With RPBE, we obtain for MoCoNiSi6 (I4mm) a density of states N(E) averaged over approximately EF ± 0.2 eV of 0.344 states/eV per atom. With DFT (PBE), we obtain for α-Zr (P63/mmc) (+2% uniaxial strain along [11-20], other dimensions held) a density of states N(E) averaged over approximately EF ± 0.2 eV of 1.046 states/eV per atom, a Fermi velocity averaged over the Fermi surface of 3.205 10⁵ m/s, a strain-induced change in total energy of 3.807 meV per atom and a uniaxial stress σ (positive in tension) of 2.670 GPa.